Computed values

## UCo₂B₂ in I4/mmm, dilute limit of Cu doping
r²SCAN results
enthalpy of dissolution per Cu atom: 1.12 eV
solution energy of Cu referenced to its chemical potential at saturation: 1.12 eV
change in supercell volume due to one Cu atom: 5.8 Å³
ΔH_sol(saturation) − ΔH_sol(elemental reference): 0.00 eV

## Co₅Ni in P6̄2m, dilute limit of Cu doping
r²SCAN results
enthalpy of dissolution per Cu atom: 0.34 eV
solution energy of Cu referenced to its chemical potential at saturation: 0.34 eV
change in supercell volume due to one Cu atom: 1.1 Å³
ΔH_sol(saturation) − ΔH_sol(elemental reference): 0.00 eV

## HfTaNbC₃ in Imm2, dilute limit of Cu doping
PBEsol results
enthalpy of dissolution per Cu atom: 2.89 eV
solution energy of Cu referenced to its chemical potential at saturation: 2.89 eV
change in supercell volume due to one Cu atom: 8.5 Å³
ΔH_sol(saturation) − ΔH_sol(elemental reference): 0.00 eV

## Zr₄TiN in C2/m, dilute limit of Cu doping
r²SCAN results
enthalpy of dissolution per Cu atom: 1.43 eV
solution energy of Cu referenced to its chemical potential at saturation: 2.02 eV
change in supercell volume due to one Cu atom: -8.8 Å³
ΔH_sol(saturation) − ΔH_sol(elemental reference): 0.59 eV

## VFe₄Co₃ in R3̄m, dilute limit of Cu doping
r²SCAN results
enthalpy of dissolution per Cu atom: 0.06 eV
solution energy of Cu referenced to its chemical potential at saturation: 0.06 eV
change in supercell volume due to one Cu atom: -2.7 Å³
ΔH_sol(saturation) − ΔH_sol(elemental reference): 0.00 eV

## Ti₉N₇ in C2/m, dilute limit of Cu doping
r²SCAN results
enthalpy of dissolution per Cu atom: 3.03 eV
solution energy of Cu referenced to its chemical potential at saturation: 3.05 eV
change in supercell volume due to one Cu atom: -0.5 Å³

## Zr3Ta8C7 in P-3m1, dilute Cu solute
r²SCAN results
enthalpy of dissolution per Cu atom: 3.07 eV
solution energy of Cu referenced to its chemical potential at saturation: 3.10 eV
change in supercell volume due to one Cu atom: 8.3 Å³
ΔH_sol(saturation) − ΔH_sol(elemental reference): 0.04 eV

## beta-Nb₂N, dilute limit of Cu doping
r²SCAN results
enthalpy of dissolution per Cu atom: 2.16 eV
solution energy of Cu referenced to its chemical potential at saturation: 2.16 eV
change in supercell volume due to one Cu atom: -2.2 Å³
ΔH_sol(saturation) − ΔH_sol(elemental reference): 0.00 eV